| Compound | Space group | System | Theory | Remark | Result |
|---|---|---|---|---|---|
| Hf3P2 | No. 62 | - | rev-vdW-DF2 | - | shortest Hf-Hf interatomic distance 3.040 angstrom; d_min(Hf-P) 2.595 angstrom |
| loss of O⁻ from AsO2Br on gas-phase electron attachment to leave neutral AsOBr | - | - | CCSD(T)//ωB97X-D3(BJ) | not checked against measurements | 0 K thermochemical limit for the reaction 1.56 eV |
| neutral Kr atom interacting with a neutral Ru atom in vacuum | - | lowest state found, a positive value means Ru is the positive end of the dipole | scalar-relativistic r2SCAN | the basis may hold a barely bound electron too tightly | dipole moment at a separation of 0.35 Å -2.30 D |
| freestanding ZrO2 membrane with (111) faces and 5 cation layers, derived from the polar oIII polymorph (Pca2_1) | - | polar c axis, 1×2 supercell, 3 OH⁻ adsorbed on the positive surface and as many H⁺ on the negative surface per 92 Å² cell | r2SCAN+rVV10 | not checked against measurements | average M–(μ_2-OH) bond length at the P+ surface 2.21 angstrom; mean Bader charge of μ_2-OH on the face at the positive end of the polarization -0.70 e |
| Al interstitial in hydrogenated amorphous silicon carbonitride (a-SiCN:H, 39 at.% H) | - | charge state q = 0, lowest-energy site per supercell, averaged over supercells | r2SCAN | not checked against measurements; the glass is a bond-switching model; charge or spin leaves the guest in some cells | solution energy with bulk aluminum as the reference state 0.73 eV; solution energy relative to a free Al atom -2.86 eV |
| a-In-Ga-Zn-O (In:Ga:Zn = 2:1:3) containing an F_i defect | - | charge -1, as a fluoride ion, with F bonded to Zn at 1.95 Å, Zn at 1.96 Å, In at 2.60 Å | r2SCAN | a learned potential made the glass | highest harmonic wavenumber of the defect with the host atoms frozen 453 cm^-1; AIM charge q(F) of that atom -0.80 e |
| bare Ge(100), with buckled dimers (p(2×2)) | - | reaction AsH3 → AsH2* + H*, 1.28 nm² cell | optB88-vdW//r2SCAN+rVV10 | not checked against measurements | adsorbed-product state energy with respect to the isolated reactants -1.26 eV |
| α-quartz SiO2 | P3221 | Hf on Si's site next to a vacancy of O, net spin 1 μB at charge +1 and 0 μB at charge 0 | HSE06 | one charge is never the lowest (negative U) | generalised configuration coordinate offset ΔQ between the +1 and 0 charge states 2.59 amu^½ Å; ΔR_max between charge states +1 and 0 0.32 angstrom |
| non-crystalline Al2O3 with 7.2 surface OH groups per square nanometer | - | bis(cyclopentadienyl)dihydridomolybdenum adsorbed on a full inhibitor layer of acetic acid (bound by AcOH + OH* → C2H3O2* + H2O; 5.4 per nm²), less one molecule per cell,, 1.11 nm² supercell | rev-vdW-DF2//r2SCAN+rVV10 | not checked against measurements; one patch of a glass that a learned potential made; the reference layer relaxed to a lower form; the slab has a lower form | energy of molecular adsorption, with negative values meaning bound -0.67 eV |
| surface reaction BH3_ads → BH2_ads + H_ads on Rh(111) with 4.0 × 10¹⁴ cm⁻² of preadsorbed Cl | - | surface cell area 1.01 nm² | optB88-vdW//rev-vdW-DF2 | the same calculation in rev-vdW-DF2 missed its lab check on clean surfaces' barriers; any barrier to entering the layer is left out | apparent activation energy relative to the gas-phase reactant -2.04 eV |
| unpassivated (111)-oriented CoSi2 with a terminal Si-Co-Si trilayer | - | reaction BuSH → SBu* + H* (by S-H scission; BuSH = butanethiol), 1.10 nm² supercell | RPBE//r2SCAN+rVV10 | r2SCAN+rVV10 missed its lab check on barriers | surface reaction barrier starting from the adsorbed state 0.50 eV; TS energy relative to separated reactants 0.35 eV |
| the reaction Mo(PF3)5* → Mo(PF3)4* + PF3* on Si-terminated Mo3Si(110) | - | - | RPBE//rev-vdW-DF2 | this method puts whole depositions too far uphill; a ligand is bound by another atom than usual | surface reaction energy ΔE, each adsorbate in its own cell -1.93 eV |